DFT results

At the r2SCAN meta-GGA level, LiNaS in #62 shows a hole mass (along a) of 0.83 m_e, a hole mass (along c) of 2.2 m_e and a hole mass (along b) of 3.5 m_e.

According to r²SCAN+rVV10, BiNpRb2Te4 in #10 has a hole mass (along [101]) of 1.2 m_e and a hole mass (along b) of 1.9 m_e.

According to r²SCAN+rVV10, Br3HSr in #33 has a hole mass (along b) of 3.3 m_e, a hole mass (along a) of 3.9 m_e and a hole mass (along c) of 4.0 m_e.

According to r2SCAN meta-GGA, KO8P2Pa in #147 has a hole mass (in the ab plane) of 4.3 m_e and a hole mass (along c) of 3.5 m_e.

According to r2SCAN meta-GGA, Ca8In2N4Si in #72 has a hole mass (along b) of 0.21 m_e, a hole mass (along a) of 0.26 m_e and a hole mass (along c) of 1.6 m_e.

At the r²SCAN+rVV10 level, CsI6MgY in #149 shows a hole mass (in the ab plane) of 1.6 m_e.

At the r2SCAN meta-GGA level, B2CeO6Rb2 in #166 shows a hole mass (in the ab plane) of 1.6 m_e and a hole mass (along c) of 48 m_e.

According to r2SCAN meta-GGA, O9Se3Te in #9 has a hole mass (at 13° from the normal to the bc plane) of 9.2 m_e, a hole mass (along b) of 35 m_e and a hole mass (at 13° from c) of 38 m_e.

At the r²SCAN+U level, CuF8Ni2Sr in #65 shows a hole mass (along b) of 3.2 m_e.

At the r²SCAN+rVV10 level, C16H17AlBrNS in #2 shows a hole mass (at 19° from c) of 21 m_e.

According to r²SCAN+U+rVV10, Cl2CoF2Tl2 in #12 has a hole mass (at 4° from a) of 1.2 m_e, a hole mass (along b) of 2.2 m_e and a hole mass (at 4° from the normal to the ab plane) of 4.5 m_e.

According to r2SCAN meta-GGA, BrCsF2 in #166 has a hole mass (in the ab plane) of 7.8 m_e and a hole mass (along c) of 7.7 m_e.

At the r²SCAN+rVV10 level, Cl4CsK2Li in #63 shows a hole mass (along a) of 2.2 m_e and a hole mass (along b) of 48 m_e.

According to r²SCAN+U+rVV10, Fe(CO3)(O2) in P1 has a hole mass (at 9° from [101]) of 6.3 m_e, a hole mass (at 15° from [1−1−1]) of 18 m_e and a hole mass (at 13° from [11−1]) of 35 m_e.

According to r2SCAN meta-GGA, AgBiO2 in #12 has a hole mass (at 23° from the normal to the ab plane) of 1.8 m_e, a hole mass (along b) of 2.7 m_e and a hole mass (at 4° from [10−1]) of 3.8 m_e.

At the r²SCAN+rVV10 level, HfK3Se8Y3 in #166 shows a hole mass (in the ab plane) of 0.49 m_e and a hole mass (along c) of 6.6 m_e.

According to r²SCAN+rVV10, Br8Cs5Rb3 in #166 has a hole mass (in the ab plane) of 2.7 m_e and a hole mass (along c) of 2.6 m_e.

According to r²SCAN+rVV10, C22H16Cd3N30S6 in P-1 has a hole mass (at 4° from a) of 13 m_e and a hole mass (at 12° from the normal to the ac plane) of 29 m_e.

At the r²SCAN+U level, Sr3Fe2MoO9 in C2/m shows a hole mass (along b) of 0.72 m_e, a hole mass (at 2° from c) of 1.8 m_e and a hole mass (at 2° from the normal to the bc plane) of 7.3 m_e.

At the r2SCAN meta-GGA level, Al5O3N3 in Pmm2 shows a hole mass (along a) of 0.92 m_e.

At the r2SCAN meta-GGA level, CrPaS6Sr2 in #14 shows a hole mass (at 5° from a) of 2.0 m_e, a hole mass (at 5° from the normal to the ab plane) of 2.9 m_e and a hole mass (along b) of 3.0 m_e.

At the r2SCAN meta-GGA level, As3NpZn3 in #148 shows a hole mass (in the ab plane) of 0.42 m_e and a hole mass (along c) of 0.27 m_e.

According to r²SCAN+U, CuCo3(PO4)4 in Pm has a hole mass (at 3° from [10−1]) of 3.7 m_e, a hole mass (along b) of 9.0 m_e and a hole mass (at 23° from the normal to the bc plane) of 29 m_e.

At the r²SCAN+U+rVV10 level, caesium chromium triiodide in #60 shows a hole mass (along a) of 2.1 m_e, a hole mass (along b) of 3.3 m_e and a hole mass (along c) of 20 m_e.

According to r²SCAN+rVV10, AgFr5O2Te in #123 has a hole mass (in the ab plane) of 1.2 m_e.

At the r²SCAN+rVV10 level, C6H14Ge3N2O6 in #18 shows a hole mass (along a) of 6.0 m_e and a hole mass (along b) of 6.9 m_e.

According to r2SCAN meta-GGA, BiGaO3 in #14 has a hole mass (at 8° from the normal to the bc plane) of 1.4 m_e, a hole mass (at 8° from c) of 5.4 m_e and a hole mass (along b) of 6.8 m_e.

At the r²SCAN+rVV10 level, AsLa3S6 in #36 shows a hole mass (along c) of 0.72 m_e, a hole mass (along a) of 2.5 m_e and a hole mass (along b) of 3.2 m_e.

At the r2SCAN meta-GGA level, MnN4PZn2 in #121 shows a hole mass (in the ab plane) of 0.49 m_e and a hole mass (along c) of 1.1 m_e.

At the r2SCAN meta-GGA level, BiO12Tl2U3 in #166 shows a hole mass (in the ab plane) of 26 m_e and a hole mass (along c) of 6.4 m_e.

According to r2SCAN meta-GGA, Al2CaO16Si6 in #1 has a hole mass (at 9° from the normal to the ab plane) of 3.8 m_e and a hole mass (at 10° from a) of 44 m_e.

At the r²SCAN+rVV10 level, Ca5Cl5Ga in #12 shows a hole mass (along b) of 0.51 m_e, a hole mass (at 13° from the normal to the bc plane) of 1.3 m_e and a hole mass (at 13° from c) of 4.7 m_e.